First-principles data

compound & symmetry & case & method & static dielectric constant ε_s (AMSET input) & effective phonon energy for polar optical scattering [meV] \\
\hline
tetragonal La2O4Zn & P42/ncm & temperature: 900, bands: hse06, carriers: electrons, doping: 19 & phonons at Γ and the response to a field (r²SCAN) & 37.1 & 58 \\
orthorhombic SeSi & Cmc21 & temperature: 600, bands: hse06, carriers: holes, doping: 19 & phonons at Γ and the response to a field (r²SCAN) & 10.1 & 15 \\
monoclinic Be2MgSe3 & Cc & - & phonons at Γ and the response to a field (r²SCAN+rVV10) & 7.7 & 55 \\
defect chalcopyrite CdIn2Se4 & I-4 & - & phonons at Γ and the response to a field (r²SCAN+rVV10) & 10.1 & 23 \\
Sr2SbBr & R-3m & temperature: 900, bands: hse06, carriers: holes, doping: 19 & phonons at Γ and the response to a field (r²SCAN+rVV10) & 12.4 & 17 \\
tetragonal CuIn2LiTe4 & I-4 & - & phonons at Γ and the response to a field (r²SCAN) & 11.2 & 20 \\
Ba9Nb2O(CN2)N8 & P-1 & - & phonons at Γ and the response to a field (r²SCAN) & 22.5 & 36 \\
Li2PtO2 & Immm & - & phonons at Γ and the response to a field (r²SCAN+rVV10) & 13.4 & 63 \\
tetragonal Ga2GeTe & I-42d & temperature: 600, bands: hse06, carriers: electrons, doping: 19 & phonons at Γ and the response to a field (r²SCAN+rVV10) & 16.1 & 23 \\
Ga2SbP & I-42d & - & phonons at Γ and the response to a field (r²SCAN) & 14.0 & 39 \\
chalcopyrite CuInTe2 & - & - & phonons at Γ and the response to a field (r²SCAN+rVV10) & 14.0 & 20 \\
α-GeO3Sr & - & - & phonons at Γ and the response to a field (r²SCAN) & 8.0 & 47 \\